{"formula": "3C-carborundum", "sg": "F4̄3m", "case": "Ni incorporated on the C sublattice, neutral charge state", "xc": "PBEsol (partly with r2SCAN force constants) + T-matrix", "remark": "not checked against measurements; from a small supercell, whose images affect the defect strongly; the force constants are rough", "ν_res for phonon scattering [THz]": 2.6}